Crystal  Space group  Case  Functional  Remark  Result
TiV9O25  P21/m  (001) surface, on: anion  r2SCAN+U  -  H adsorption energy at an anion site -2.59 eV
intermetallic Rh₅Bi₈  P1̄  -  r2SCAN+rVV10  -  calculated electronic band gap 0.00 eV
thallium strontium oxide Tl₂SrO₄  Pnma  -  HSE06  -  calculated electronic band gap 1.19 eV
holmium cadmium niobium oxide HoCd₂NbO₆  P2₁  -  HSE06  4f levels left out  calculated electronic band gap 4.26 eV
TiSiTe  P4/ncc  -  r2SCAN+D4  -  heat of formation -0.68 eV/atom
zirconium zinc silicide ZrZnSi  Pnma  (013) facet  r2SCAN  -  electron work function 4.14 eV
chalcopyrite LiInTe₂  -  point defect v_Te  r2SCAN+rVV10, against HSE06's band edges  -  donor CTL below the CB minimum 1.77 eV; acceptor ionization energy 1.74 eV; min(ET − EV, EC − ET) for the deepest defect level 0.57 eV
NdAgCl4  P3  -  r2SCAN+rVV10  -  calculated density 4.85 g/cm^3; energy above the lowest-energy combination of other phases 19 meV atom⁻¹